{"compound": "orthorhombic Sc4Ir2InAl", "space_group": "Pmmm, orthorhombic", "method": "GGA-PBE", "formation energy [eV atom⁻¹]": -0.72}
{"compound": "LuGdTe2", "space_group": "R-3m", "method": "GGA-PBEsol", "formation energy [eV atom⁻¹]": -1.32}